- monoclinic CaPb₂S₂SnTe₂ (P2/m, monoclinic): r²SCAN0 (remark: doubtful: it includes the strain energy of another functional's geometry) mixing enthalpy with respect to P2/m CaPb₂SnTe₄ and P2/m CaPb₂SnS₄ 78.34 meV atom⁻¹